Within LDA, hexagonal La6In2Al(10-10) surface (P-62m) (7.3 Å thick) is found to have a density of states within about 0.2 eV of the Fermi energy of 1.600 states/eV per atom.
Within r2SCAN+D4, tetragonal Sr8Ag (I4/mmm) is found to have a density of states within about 0.2 eV of the Fermi energy of 1.031 states/eV per atom.
Within HSE06, orthorhombic AuSnSb2(1 0 0) surface (Cmmm) (5.9 Å thick) (remark: doubtful) is found to have a density of states within about 0.2 eV of the Fermi energy of 0.354 states/eV per atom.
Within r2SCAN+rVV10, tetragonal Mn4FeNi5(1 0 1) surface (P4/mmm) (10.7 Å thick) is found to have a density of states within about 0.2 eV of the Fermi energy of 0.336 states/eV per atom and a largest local magnetic moment (spin contribution) of 4.148 μB.
Within HSE06, tetragonal TaW5Mo4(1 1 0) surface (P4/mmm) (4.5 Å thick) (remark: doubtful) is found to have a density of states within about 0.2 eV of the Fermi energy of 0.873 states/eV per atom.
The (100) surface of BaCuSn (P4/nmm) (11.7 Å film) was studied in LDA (remark: doubtful), where its density of states within about 0.2 eV of the Fermi energy equals 0.523 states/eV per atom.
Within r2SCAN+D3(BJ), monoclinic Ga2Al3O8(1 0 0) surface (C2/m) (4.5 Å thick) is found to have a density of states within about 0.2 eV of the Fermi energy of 0.667 states/eV per atom.
Within HSE12, the (100) surface of Ir3RhAl4 (I4/mmm) (10.6 Å film) (remark: doubtful) is found to have a density of states within about 0.2 eV of the Fermi energy of 0.219 states/eV per atom.
A 2D form of monoclinic HfSeTe (Pm) (2L) was studied in MS-B86bl, where its density of states within about 0.2 eV of the Fermi energy equals 0.113 states/eV per atom.
Within r²SCAN, tetragonal LaPt2B2C(1 0 0) surface (I4/mmm) (5.8 Å thick) is found to have a density of states within about 0.2 eV of the Fermi energy of 0.494 states/eV per atom.
tetragonal Co2ZnAl3 (P4/mmm) was studied in r2SCAN+rVV10, where its density of states within about 0.2 eV of the Fermi energy equals 0.233 states/eV per atom, its spin polarisation of the electronic states near the Fermi level equals 46.00 % and its largest local magnetic moment (spin contribution) equals 0.785 μB.
Within OFR2, monoclinic HfNb2Mo8(0 0 1) surface (C2/m) (20.6 Å thick) is found to have a density of states within about 0.2 eV of the Fermi energy of 0.722 states/eV per atom.
Within MS-B86bl, hexagonal Mg3La3Pd2In (P-62m) is found to have a density of states within about 0.2 eV of the Fermi energy of 0.633 states/eV per atom.
The (010) surface of HfPd6Zn5 (Cmmm) (18.1 Å film) was studied in vdW-DF3-opt1, where its density of states within about 0.2 eV of the Fermi energy equals 0.472 states/eV per atom.
monoclinic TaNi4Ga(0 1 0) surface (C2/m) (11.7 Å thick) was studied in vdW-DF2, where its density of states within about 0.2 eV of the Fermi energy equals 0.688 states/eV per atom.
Within SCAN+rVV10, tetragonal Ba2IrO4 (I4/mmm) is found to have a density of states within about 0.2 eV of the Fermi energy of 0.498 states/eV per atom.